First-principles data

Within r2SCAN, Mg6NiCu in Amm2 is found to have a unscreened plasma energy of free electrons of 6.18 eV, a least unscreened plasma energy over polarisations of 5.64 eV, a lowest plasmon of 11.93 eV, a plasmonic quality −ε1/ε2 at 633 nm of 1.0, a sunlight absorbed by an opaque piece of 22 % and a daylight through a 10 nm film of 20 %. inverse spinel nickel gallium oxide in Imma was studied in r2SCAN+U, where its magnetic moment equals 0.00 μB/atom. Within r2SCAN+U+rVV10, MnF3·3H2O in P21/c is found to have a nearest neighbours (O–H) of 0.97 Å, a nearest neighbours (H–F) of 1.61 Å and a nearest neighbours (Mn–F) of 1.82 Å. NiICl4 in C2/c was studied in r2SCAN+U+rVV10, where its formation energy equals -0.52 eV/atom. Ca2Mn2N3 in C2/m was studied in r2SCAN, where its colour CIELAB (L*) equals 67, its colour CIELAB (a*) equals 1, its colour CIELAB (b*) equals 2 and its colour CIELAB (C*) equals 3. C34H30N4O2 in P-1 was studied in r2SCAN+rVV10, where its volume equals 9.2 Å³/atom. Within r2SCAN, L12 trinickel silicide is found to have a plasma frequency of 1.96 eV, a rms Fermi velocity of 1.66 ×10⁵ m/s and a resistivity times mean free path of 24.1 ×10⁻¹⁶ Ω m². Sr8Bi2Sb3 in Cmmm was studied in r2SCAN+rVV10, where its mean Bader charge (Sr) equals 1.34 e, its mean Bader charge (Bi) equals -2.24 e and its mean Bader charge (Sb) equals -2.07 e. Within r2SCAN, K2Ca2Si2O7 in P-31m is found to have a mean Bader basin volume (K) of 17.5 Å³, a mean Bader basin volume (Ca) of 11.5 Å³, a mean Bader basin volume (Si) of 2.9 Å³ and a mean Bader basin volume (O) of 15.8 Å³. Hf3Ir6Si5 in Pmmn was studied in r2SCAN, where its plasma frequency equals 1.86 eV, its rms Fermi velocity equals 2.93 ×10⁵ m/s, its resistivity times mean free path equals 46.1 ×10⁻¹⁶ Ω m², its lowest plasma frequency equals 1.39 eV, its highest plasma frequency equals 2.33 eV and its resistivity times mean free path along best axis equals 30.8 ×10⁻¹⁶ Ω m². Within r2SCAN+rVV10, BaVP in P4/nmm is found to have a field gradient Vzz (Ba) of -13.1 ×10²¹ V/m², a field gradient's asymmetry (Ba) of 0.00, a quadrupole coupling size (Ba) of 74.5 MHz, a highest NQR line (Ba) of 37.3 MHz, a field gradient Vzz (V) of 0.46 ×10²¹ V/m² and a field gradient's asymmetry (V) of 0.00. Within r2SCAN+rVV10, C22H18CuLu2N2O18 in P-1 is found to have a magnetic moment of 0.02 μB/atom. Zr2CrIr2CuAl2 in P-4m2 was studied in r2SCAN, where its electrons per atom (filled shells, Zr 4d) equals 3.2, its band centre from the Fermi level (filled shells, Zr 4d) equals -3.09 eV, its electrons per atom (filled shells, Cr 3d) equals 5.0, its band centre from the Fermi level (filled shells, Cr 3d) equals -2.54 eV, its electrons per atom (filled shells, Ir 5d) equals 8.0 and its band centre from the Fermi level (filled shells, Ir 5d) equals -3.37 eV. Cs2RbCu2Br6 in P-1 was studied in r2SCAN+U+rVV10, where its formation energy equals -1.30 eV/atom. Within r2SCAN, YFeSi3 in I4mm is found to have a field gradient Vzz (Y) of 2.21 ×10²¹ V/m², a field gradient's asymmetry (Y) of 0.00, a field gradient Vzz (Fe) of -0.81 ×10²¹ V/m² and a field gradient's asymmetry (Fe) of 0.00. Within r2SCAN, AgPdIrF6 in P42nm is found to have a formation energy of -1.39 eV/atom. Tl2LaPuS4 in P2/m was studied in r2SCAN+rVV10, where its magnetic moment equals 0.00 μB/atom. CaPt2Ge2 in P4/nmm was studied in r2SCAN, where its absorption of a small sphere in water (400 to 700 nm) equals 30 μm²/μm³ and its absorption of a small sphere in water (700 to 1350 nm) equals 4.4 μm²/μm³. Within r2SCAN, Ti2Pt3Al in Cmmm is found to have an elastic constant (C11) of 243 GPa, an elastic constant (C12) of 141 GPa, an elastic constant (C13) of 195 GPa, an elastic constant (C22) of 245 GPa, an elastic constant (C23) of 194 GPa and an elastic constant (C33) of 274 GPa. Within r2SCAN+rVV10, La6SeCl8 in R-3 is found to have a unscreened plasma energy of free electrons of 2.96 eV, a least unscreened plasma energy over polarisations of 0.28 eV, a lowest plasmon of 3.57 eV, a width of clear window above plasmon of 2.12 eV, a sunlight absorbed by an opaque piece of 50 % and a daylight through a 10 nm film of 48 %. Within r2SCAN, Sr2YBiO6 in Pn-3 is found to have a mean Bader basin volume (Sr) of 17.5 Å³, a mean Bader basin volume (Y) of 11.9 Å³, a mean Bader basin volume (Bi) of 12.1 Å³ and a mean Bader basin volume (O) of 15.2 Å³. Within r2SCAN, Y3Rh2Si4 in C2/m is found to have an absorption of a small sphere in water (400 to 700 nm) of 16 μm²/μm³ and an absorption of a small sphere in water (700 to 1350 nm) of 6.2 μm²/μm³. Within HSE06, Fe3O2F4 in Pm is found to have a calculated band gap of 1.49 eV. ordered Sr0.5Ca0.5MgAg2 in R-3m was studied in r2SCAN (remark: metallic, and in good metals electrons carry most of the heat), where its bulk over shear modulus equals 2.09, its longitudinal sound speed equals 3.42 km/s, its transverse sound speed equals 1.85 km/s, its mean sound speed equals 2.07 km/s, its Debye temperature equals 211 K and its minimum lattice thermal conductivity equals 0.47 W/(m K). Within r2SCAN, La2NiGe2 in C2/m is found to have a permittivity at 633 nm (ε1) of 4.7 and a permittivity at 633 nm (ε2) of 15. CaMnF4 in I4/mcm was studied in r2SCAN+U, where its bulk over shear modulus equals 2.37, its longitudinal sound speed equals 5.42 km/s, its transverse sound speed equals 2.82 km/s, its mean sound speed equals 3.16 km/s, its Debye temperature equals 403 K and its minimum lattice thermal conductivity equals 1.1 W/(m K). Within r2SCAN, TiNiPtAl in F-43m is found to have an absorption of a small sphere in water (400 to 700 nm) of 11 μm²/μm³ and an absorption of a small sphere in water (700 to 1350 nm) of 7.3 μm²/μm³. Within HSE06, C3H6N10O2 in Pc is found to have a calculated band gap of 3.34 eV. Within r2SCAN+U, CaPuBr6 in R-3 is found to have a sizes of spin moments (with spin-orbit coupling, Pu) of 3.85 μB and a net spin moment (with spin-orbit coupling) of 3.86 μB per formula unit. Within r2SCAN, CaGa3(BO3)4 in R32 is found to have a volume of 9.7 Å³/atom. Within r2SCAN with spin–orbit coupling, CaMgO2 in Pnma is found to have a valence spin splitting of 0.00 meV, a valence spin splitting coefficient α of 0.00 eV Å, a conduction spin splitting of 0.00 meV and a conduction spin splitting coefficient α of 0.00 eV Å. Within r2SCAN, Mg2Ag3Au2 in C2/m is found to have a permittivity at 633 nm (ε1) of -20 and a permittivity at 633 nm (ε2) of 7.7.